rhombohedral Fr3Mn2O8 [R-3m, No. 166] by r2SCAN => average on-site plus induced spin moment μ_s per Mn 0.50 Bohr magnetons
trigonal Rb3NaSc2Cl9 [P-3m1, No. 164] by r2SCAN => average on-site plus induced spin moment μ_s per Sc 0.50 Bohr magnetons